First-principles data

Crystal & Symmetry & Functional & Remark & Result \\
\hline
O$_{5}$Y$_{2}$Zr & No. 63 & r2SCAN & - & volume 16 Å³ per atom \\
Sr4MoO6 & R-3c & r2SCAN & - & elongation of the equilibrium shape 1.25; flatness of the equilibrium shape 1; mean surface energy of the equilibrium shape 0.95 J/m²; formation energy of a 5 nm particle -2.665 eV per atom \\
Ag$_{8}$Ge$_{4}$Hg$_{3}$MoO$_{16}$ & No. 5 & HSE06 & - & theoretical band gap 1.0 eV \\
Ba$_{16}$O$_{48}$Ti$_{12}$WZr$_{3}$ & No. 160 & r2SCAN & - & bulk modulus 133 GPa \\
Al$_{8}$CuO$_{28}$Si$_{7}$(1$\bar{1}$1) surface & No. 1 & r2SCAN & may be polar & surface energy 1.1 J/m² \\
Ag$_{4}$Cd$_{8}$Pb & No. 139 & r2SCAN & - & energy of formation 0.0 eV per atom \\
RbLiSe & P4/nmm & TDDFT on the F centre (PBE0, in an embedded cluster) & - & mean energy of the F centre's absorption band by TDDFT 2.33 eV; photon energy of the lowest part of the F centre's band by TDDFT 2.18 eV; splitting of the F centre's band by TDDFT 0.23 eV \\
In$_{2}$Mg$_{2}$Se$_{5}$ & No. 164 & the study of doping limits (r2SCAN+rVV10, against HSE06's band edges) & - & n-type doping limit below the conduction-band bottom -0.02 eV; p-type doping limit above the valence-band top 0.86 eV; higher doping limit 0.86 eV \\